Simulation summary

According to PBE, the Va_Ga⁰ defect in Ga1 In3 N4 (P3m1) (cell size N_atoms = 32) has a net magnetic moment of the simulation cell (spin only) of 2.996 μB and a largest on-site spin moment of 0.494 μB.
At the PBE+D3(BJ) level, a sheet of HfNbS4 (P2/m) (3 layers) shows a workfunction of 5.38 eV.
According to PBEsol, a (100)-oriented Mn1 O3 Se1 surface (Pnma) (slab thickness = 6.0 Å) (remark: not the ground state) has an electron affinity (EA) of 4.32 eV.
At the LDA level, a (001)-oriented rock-salt TiN surface (slab thickness = 14.6 Å) shows a surface energy γ of 1.71 J/m^2.